Compound  Space group  Case  Theory  Remark  Result
amorphous In-Ga-Zn oxide (In:Ga:Zn = 2:1:3)  -  In atom (with a share of the trapped electrons; neighbours O at 2.17, 2.25, 2.26 and 2.42 Å; nearest metal Zn at 2.65 Å; 3.68 Å from the defect) at an O vacancy holding one H (charge -1; as H on metal; the missing O was bonded to 3 In and 1 Zn; nearest metals In at 2.0 Å, In at 2.1 Å, Zn at 2.4 Å, Zn at 3.2 Å and Zn at 3.2 Å)  r2SCAN ΔSCF  not checked against measurements; a learned potential made the glass; it may ionize in a larger cell; metals trap two of the electrons, and in HSE06 such forms are almost never as stable as charge +1; includes a lasting rearrangement of the glass; without the cell's charged background, about 0.2 eV higher per unit of positive charge  indium 3d core-level binding energy minus its mean value in the film without defects -0.59 eV
CH3C(CH2)NH2* dissociating to CH3C(CH)NH2* + H* on Al/Cu-terminated θ-CuAl2(101)  -  -  rev-vdW-DF2  this method missed its lab check  E_a from the adsorbed reactant 1.15 eV; apparent activation barrier, referenced to the gas-phase reactant 0.18 eV
Mg-substituted m-phase Hf0.5Zr0.5O2 (P21/c) with a Mg cation fraction of 6.25% and a compensating O-vacancy fraction of 3.12%  -  in-plane lattice fixed to the polar phase's (001) plane at +2% biaxial strain, most stable orientation of this phase, one Hf15Zr15Mg2O62 special quasirandom structure  DFT (LDA)  not checked against measurements  relative energy with respect to the ferroelectric Pca2_1 film -76.0 meV per formula unit
Ba-substituted m-phase Hf0.25Zr0.75O2 (P21/c) with a Ba cation fraction of 3.12% and a compensating O-vacancy fraction of 1.56%  -  zero external stress, random alloy modelled by one Zr24Hf7BaO63 SQS  DFT (LDA)  not checked against measurements  shortest pseudocubic lattice parameter 5.075 Å; length of the middle pseudocubic axis 5.199 Å; length of the longest pseudocubic cell edge 5.237 Å
TiSi2(001) (Strukturbericht C54, clean surface)  -  Br atom (bonded to Ti of the surface; one of 2 alike) of reacted SiBr4 (split into Br2Si (on Si and Ti) and 2 × Br (on Ti)), surface concentration Γ = 0.64 nm⁻²  r2SCAN ΔSCF on r2SCAN+rVV10 geometries  not checked against measurements; the thin slab distorts; the surface is metastable, as it has a lower form; other products may be lower  Br 3d5/2 BE shift (after adding the work function of the surface without adsorbates, reference: Br attached to Si in SiBr4 vapor) -4.45 eV; Br 3d5/2 BE shift, initial-state part (adsorbate-free surface WF added, reference: Br bonded to Si in gas-phase SiBr4) -1.87 eV; Br 3d5/2 BE shift due to final-state effects, referenced to Br bound to Si in SiBr4 vapor (WF of the adsorbate-free surface added to the BE) -2.58 eV
pristine (110) facet of Cu  -  ordered monolayer of the amine C10H6F17N (R-NH2 → RNH2*, R = 1H,1H,2H,2H-perfluorodecyl), 1-molecule cell, 2.79 molecules/nm²  rev-vdW-DF2  not checked against measurements; a thicker slab binds a little more weakly  reaction energy per molecule relative to the uncoated surface and gas-phase molecules (negative = favorable) -1.54 eV; ΔE_rxn per unit area (vs uncoated surface + gas, negative if exothermic) -4.3 eV/nm²
BH3* dissociation to BH2* + H* on N(CH3)2/Mo(110) with 4.5 N(CH3)2 species/nm²  -  supercell area of 1.12 nm²  rev-vdW-DF2  not checked against measurements; the layer rearranges into a higher form than its reference, and a lower one may exist  reaction energy with each species adsorbed separately -0.25 eV
bare GaAs(110) slab  -  etch step SOCl2(g) → Cl (on 1 Ga) + SOCl (on 1 As) (SOCl2 breaking its S-Cl bond), cell area 1.35 nm²  RPBE//r2SCAN+rVV10  not checked against measurements  initial-state adsorption energy E_ad (negative for binding) 0.18 eV; product energy relative to the separated reactants -0.63 eV
Sb-substituted ZnTe (F-43m, 3.12% Sb occupancy on the Te site, 5.6×10²⁰ cm⁻³)  -  periodically repeated neutral impurity, at the pure host's r2SCAN+rVV10 lattice constants, SOC not included  TASK on r2SCAN geometries  not checked against measurements  E_VBM − E_F 0.136 eV; E_C − E_F 2.662 eV
second transition state in the aqueous oxidation of the Si-Si bond of Si(OH)3-Si(SiH3)(GeH3)2 (a cluster model of SiGe) by HO2⁻  -  3 further explicit waters, etchant at 1 mol/L, multistep oxidation; at this point: Si-O forms, Si-Si breaks, O-O breaks and H transfer  ωB97M-V/SMD//B3LYP-D4  -  Si-Si WBO (bond to leaving group) 0.58; q_IAO(central Si) 1.66 e; intrinsic atomic orbital (IAO) charge of the departing silicon -0.13 e
Ca-Ge co-doped h-BN-like AlN (25% Ca, 25% Ge of cation sites), constrained to be planar  -  zero external stress, random alloy modelled by one Al24Ca12Ge12N48 SQS  HSE06 on r2SCAN+rVV10 geometries  not checked against measurements  ΔE_v relative to wurtzite (anion alignment) 0.37 eV; ΔE_c relative to wurtzite (anion-aligned) 0.03 eV
substitutional K on the W site in amorphous Ru46W28N26  -  unweighted average over sites  RPBE on r2SCAN geometries  not checked against measurements; a learned potential made the glass; only 2 sites gave a value  E_sub with μ_K and μ_W set to the bulk elements 3.65 eV
GaSb  F-43m  interstitial Zn at the Ga core of the 90° Shockley partial, Burgers vector 1/6⟨112⟩, line along ⟨110⟩, glide plane (111), core structure: glide set, with the double-period reconstruction, one defect per 17.3 Å of line  DFT-r2SCAN  -  distance between Zn and its closest neighboring atom at the core, charge 0 2.64 Å; Löwdin atomic charge of Zn at the dislocation core (defect charge state 0) 1.17 e; separation between the most favourable binding site and the centre of the dislocation core in charge state 0 3.4 Å; Voronoi excess volume, before segregation, of its most favourable core site at charge 0 2.7 %
hydrolysis of the Ge-H bond of GeH2(SiH3)-H (a cluster model of SiGe) by water assisted by H3PO4 in aqueous solution  -  1 M etchant, +3 explicit H2O, direct reaction, no adduct formed  PBE0-D3(BJ)/SMD//B3LYP-D4  this method missed its lab check  complexation free energy at 25 °C (reactant complex minus separated reactants) 25.2 kJ/mol; Gibbs free energy of activation for Ge–O bond formation, Ge–H bond cleavage and 2 H transfers at 25 °C relative to the separated reactants 148.6 kJ/mol; G_rel of the product complex (25 °C, reference: infinitely separated reactants) 34.9 kJ/mol
an O vacancy with added 2 H near the interface of SiO2 on Si0.75Ge0.25(110) strained to Si  -  0.3 Å into the amorphous SiO2 from interface 1  HISS  one site in one model; not checked against measurements  total binding energy with respect to 2 isolated H atoms (positive = stable), with the charge state held at 0 5.24 eV; binding energy relative to 2 free H atoms (positive if bound), Fermi level at the VBM of Si0.75Ge0.25 5.24 eV; binding energy relative to 2 free H atoms (positive if bound), Fermi level at mid-gap of Si0.75Ge0.25 5.24 eV; energy gained on binding 2 isolated hydrogen atoms, Fermi level at the CBM of Si0.75Ge0.25 5.24 eV
decomposition of Si2Cl6* to SiCl2SiCl3* + Cl* over silicon-terminated NbSi2(10-12) with preadsorbed bromine (5.2 atoms/nm²)  -  supercell area of 1.53 nm²  RPBE//rev-vdW-DF2  the surface itself rearranges; DFT didn't follow the whole path; the reactant is unbound in this method, so this means little  E_a from the adsorbed reactant 1.67 eV
Co interstitial in a-Hf2Si2O5N2  -  q = +2, mean over supercells  DD-PBE0 on r2SCAN geometries  not checked against measurements; a learned potential made the glass  overall barrier to travel 10 Å from the most stable position 2.43 eV
the aqueous cleavage of the Si-H bond of SiH2(CH3)-H (a cluster model of hydrogen-rich SiC or SiCO) by HF2⁻  -  3 further explicit waters, etchant at 1 mol/L, associative path  LC-ωPBE-D3(BJ)/SMD//B3LYP-D4  this method missed its lab check; the change with temperature is unreliable  log10 of the pseudo-first-order Eyring rate constant per bond in s⁻¹ at 80 °C and 1 mol/L etchant -0.8
the reaction Si2Cl6* → 2 SiCl3* on Si-terminated tetragonal MoSi2(112) precovered with 9.7 O per nm²  -  1.24 nm² cell  harmonic transition-state theory on rev-vdW-DF2  this method missed its lab check on clean surfaces' barriers; the surface itself rearranges; counts from the reactant's rearranged layer; the top may be too high, as its layer is in a higher form than the reactant's; the search may have missed a lower arrangement of the layer; may include a further rebuilding of the surface; a lower path may have been missed; only an estimate, as no saddle converged; may be too fast, as any rise to the separated fragments isn't counted  log₁₀ of the reaction probability per gas-surface collision at 300 °C, without blocking by the layer -17.4
rhombohedral YOF  R-3m, rhombohedral  Ag substituting for Y (Ag(Y))  DD-RSH-CAM  -  shortest Ag–O bond length, q = -2 2.43 Å; displacement of Ag from the lattice site in charge state -2 0.08 Å; shortest Ag–O bond length, q = -4 2.58 Å; displacement of Ag from the lattice site in charge state -4 0.80 Å
single-silanol-terminated (101) surface of α-cristobalite SiO2 with a hydroxyl density of 4.9 nm⁻²  -  etch step (*O)3SiCl + H2O(g) → (*O)2SiCl(OH) + *OH (H2O breaking the Si-O back bond), cell area 1.63 nm²  transition-state theory on HSE06-D3(BJ)//r2SCAN+rVV10 with a ωB97M-V cluster correction  r2SCAN+rVV10 missed its lab check on barriers; a higher saddle may lie on the way  log10 of the rate constant in s⁻¹ for reaction from the adsorbed state at 25 °C -18.3; log10 of the rate constant in s⁻¹ for reaction from the adsorbed state at 250 °C -5.1; log10 of the rate constant in s⁻¹ for reaction from the adsorbed state at 600 °C 1.9
amorphous InZnO_x (In/Zn = 5/1)  -  O atom (bonded to 4 In; to 3 In without the defect; 3.03 Å from the defect) at an O vacancy (charge +2; the missing O was bonded to 3 In; nearest metals In at 1.9 Å, In at 2.0 Å, In at 2.2 Å, In at 3.7 Å and In at 3.9 Å)  DFT-r2SCAN  such values missed their lab check; a learned potential made the glass  ¹⁷O quadrupole coupling C_Q (eQV_zz/h) 1.53 MHz; quadrupolar asymmetry 0.74
V_O–N complex near the a-HfO2/a-In2O3 interface  -  6.5 Å into the a-In2O3 from interface 1  HISS  one site in one model; a lower structure may be missing; the defect moves or rebonds away from this site; includes a wider rearrangement of the stack; an unsure charge correction; its depth differs with its charge; not checked against measurements  defect passivation energy, N2 molecule reference, mid-gap Fermi level of amorphous In2O3 (negative = energy released) -4.59 eV; ΔE of the reaction defect + NH3 → passivated defect + 3/2 H2 at E_F = midgap of amorphous In2O3 (ΔE < 0 exothermic) -3.36 eV
all-amorphous HfO2-on-Al2O3 stack  -  Hf atom (bonded to 8 O at 2.06 to 2.54 Å; 2.7 Å from the defect's centre; 3.0 Å into the amorphous HfO2 from the interface) at interstitial H (charge +1; 1.9 Å into the amorphous HfO2 from the interface) in a stack  HSE06 ΔSCF  atoms' shifts narrowly missed their lab check; one small model of the interface; includes a wider rearrangement of the stack; the frozen core made Hf's shifts 21% too large in test molecules  Hf 4f core-level shift with respect to the mean binding energy in the interior of a-HfO2 without the defect 0.44 eV
the reaction PtCl2(CO)2* → PtCl2(CO)* + CO* on Si-terminated PtSi(011) (axes b < a < c) precovered with 5.7 Cl per nm²  -  1.58 nm² cell  rev-vdW-DF2  this method missed its lab check on clean surfaces' barriers; the saddle has no imaginary mode on a rigid slab; the surface itself rearranges; the layer rearranges into a higher form than its reference, and a lower one may exist  E_a from the adsorbed reactant 1.19 eV; apparent activation barrier, referenced to the gas-phase reactant 0.77 eV
amorphous GaZnO_x (Ga/Zn = 1/1)  -  Ga atom (neighbours O at 1.82, 1.84 and 1.87 Å; nearest metal Ga at 2.54 Å; 1.95 Å from the defect) with the most spin in its sphere at an O vacancy holding one H (charge 0; as H on metal; the missing O was bonded to 3 Ga; nearest metals Ga at 1.6 Å, Ga at 2.0 Å, Ga at 2.1 Å, Zn at 3.2 Å and Zn at 3.3 Å)  HSE06 on r2SCAN geometries  a learned potential made the glass; it may ionize in a larger cell; this form is never the stable one in HSE06  local s spin magnetization inside the PAW sphere 0.088 electrons; on-site p spin magnetisation within the PAW radius 0.102 electrons; d-projected spin population within the atomic PAW sphere 0.015 electrons
OH-terminated a-Al2O3, reconstructed, then dosed with HCl at 0.9 nm⁻²  -  recoil ejection of Cl from the surface, Cl bonded to 1 surface Al atom and 0.34 Å lower than the highest atom, initial velocity along the outward normal, 1.11 nm² supercell, T = 0 K  r2SCAN molecular dynamics  not checked against measurements; it probably comes clear as an ion, and the cost of making it neutral is counted; a learned potential made the glass; from the kinematics of one elastic head-on hit from behind, so not a sputtering threshold  minimum He ion energy needed to transfer the threshold recoil energy 17.1 eV; minimum Ne ion energy needed to transfer the threshold recoil energy 6.73 eV; minimum Ar ion energy needed to transfer the threshold recoil energy 6.24 eV; minimum Kr ion energy needed to transfer the threshold recoil energy 7.45 eV; minimum Xe ion energy needed to transfer the threshold recoil energy 9.29 eV; incident e⁻ energy at the onset of ejection by direct momentum transfer 92.2 keV
amorphous InGaO_x (In/Ga = 2/1)  -  Ga atom (bonded to 5 O at 1.86 to 2.01 Å), melt-quench model no. 8, without defects  HSE06 on r2SCAN geometries  such values missed their lab check; a learned potential made the glass  quadrupole interaction constant C_Q of the ⁷¹Ga nucleus -10.0 MHz
reaction SiCl4* → SiCl3* + Cl* on Ni-terminated δ-Ni2Si(100) (axes b < a < c) precovered with 5.7 Cl per nm²  -  supercell area of 1.05 nm²  optB88-vdW//rev-vdW-DF2  the same calculation in rev-vdW-DF2 missed its lab check on clean surfaces' barriers; DFT didn't follow the whole path; the clean surface's value is doubtful  coverage-induced shift of the transition-state energy from its clean-surface value, both relative to the gas phase 0.50 eV
hexagonal GaN  -  F-Cd pair (F(N)–Cd(Ga)), charge 0, spin 1/2, about C1 symmetry, nucleus: N with 4 Ga at 1.93 to 1.95 Å, 1.94 Å from the atom with the most spin, the higher in isotropic coupling's size of 2 such  DD-PBE0 on HSE06 geometries  this charge is never the stable one  a_iso(¹⁴N) 34.1 MHz; axial part b of the ¹⁴N hyperfine interaction (A∥ = a_iso + 2b) 3.37 MHz; C_Q(¹⁴N) -0.19 MHz; integrated spin magnetization in the atom's Voronoi volume 0.076 electrons
hexagonal La2O3  P-3m1  Al on La's site next to Ge on La's site, charge -1, C1 but nearly Cs symmetry, local vibrational mode: the highest of 4, mainly a stretch of O-Al  DFT-r2SCAN  -  fraction of the mode's kinetic energy on one O atom 1.77 Å from the defect Al atom 0.51; KE(defect Al)/KE(mode) 0.41; fraction of the mode's kinetic energy on one O atom 1.79 Å from the defect Al atom 0.02; inclination to the c axis of the motion of the aluminum atom in the defect 65 °
amorphous GaZnO_x (Ga/Zn = 1/2)  -  O atom (bonded to 1 Ga and 3 Zn at 1.91 to 2.04 Å), melt-quench model no. 5, without defects  HSE06 on r2SCAN geometries  such values missed their lab check; a learned potential made the glass  ¹⁷O quadrupole coupling C_Q (eQV_zz/h) -1.90 MHz